Simulation summary

When the reaction MoF6* + H* → MoF5* + HF* on Si-terminated hexagonal MoSi2(10-11) is calculated with r2SCAN+rVV10//rev-vdW-DF2 (remark: this method puts whole depositions too far uphill; the surface itself rearranges), the energy of reaction with all species adsorbed separately is 0.70 eV.

We ran RPBE//rev-vdW-DF2 on CH3CH2OH(ads) → CH3CHOH(ads) + H(ads) on Ir(111) at a F precoverage of 11.6 nm⁻² (supercell area of 1.03 nm²) (remark: not checked against measurements) and found that its energy of reaction with all species adsorbed separately is 0.21 eV.

We ran HSE06-D3(BJ)//r2SCAN+rVV10 on the reaction O-[C3H9Si]* + HfCp2Me2 → O-Hf(C5H5)2Me* + [C3H9Si]Me (HfCp2Me2 = bis(cyclopentadienyl)dimethylhafnium) at a full inhibitor layer of (dimethylamino)trimethylsilane (bound by SiMe3(NMe2) + H* → SiC3H9* + C2H7N; 2.5 per nm²), less one molecule per cell, on amorphous HfO2 film surface with an areal OH density of 6.7/nm² (surface cell area 1.19 nm²) (remark: not checked against measurements; one patch of a glass that a learned potential made) and found that its ΔEr for forming the adsorbed products from the non-interacting reactants is -0.06 eV and its ΔEr for non-interacting reactants going to non-interacting products is -1.04 eV.

We ran rev-vdW-DF2//r2SCAN+rVV10 on the reaction O-H* + Ru(acac)2(CO)2 → O-Ru(acac)(CO)2* + Hacac (Ru(acac)2(CO)2 = bis(acetylacetonato)dicarbonylruthenium) on amorphous SiO2 film surface with an areal OH density of 4.1/nm² (surface cell area 1.45 nm²) (remark: not checked against measurements; one patch of a glass that a learned potential made; the slab has a lower form) and found that its ΔEr for forming the adsorbed products from the non-interacting reactants is -0.79 eV, its ΔEr for non-interacting reactants going to non-interacting products is 1.00 eV, its reaction energy from the separated reactants to the separated products, with the surface annealed is 0.75 eV and its energy of desorption of the volatile product is 1.79 eV.

We ran optB88-vdW//rev-vdW-DF2 on the elementary step *EtCp + *O → *cyclo[C(CHCH3)CHCHCHCH] + *OH over Mo(110) (remark: not checked against measurements) and found that its energy of reaction with all species adsorbed separately is 0.54 eV.

We ran ωB97M-V//r2SCAN+rVV10 on the reaction O-[C3H7Cl2Si]* + MoO2Cl2 → O-MoOCl2(O[C3H7Cl2Si])* at a full inhibitor layer of trichloro(propyl)silane (bound by Si(nPr)Cl3 + H* → SiC3H7Cl2* + HCl; 2.7 per nm²) on amorphous Al2O3 film surface with an areal OH density of 7.2/nm² (surface cell area 1.11 nm²) (remark: not checked against measurements; one patch of a glass that a learned potential made; the slab has a lower form) and found that its ΔEr for forming the adsorbed products from the non-interacting reactants is -0.99 eV.

When the elementary step CH4* + * → CH3* + H* on C54-TiSi2(111) with Si termination is calculated with r2SCAN+rVV10//rev-vdW-DF2 (remark: not checked against measurements), the energy of reaction with all species adsorbed separately is 0.08 eV.

When the reaction O-[C5H13O2Si]* + Hf(NMe2)4 → O-Hf(NMe2)3* + [C5H13O2Si]NMe2* (Hf(NMe2)4 = tetrakis(dimethylamido)hafnium) at a full inhibitor layer of trimethoxy(propyl)silane (bound by Si(nPr)(OMe)3 + H* → SiC5H13O2* + CH4O; 2.3 per nm²), less one molecule per cell, on hydroxylated monoclinic ZrO2(-111), with 4.5 bridging OH per nm² (1.33 nm² cell) is calculated with rev-vdW-DF2//r2SCAN+rVV10 (remark: not checked against measurements), the ΔEr for forming the adsorbed products from the non-interacting reactants is 0.24 eV.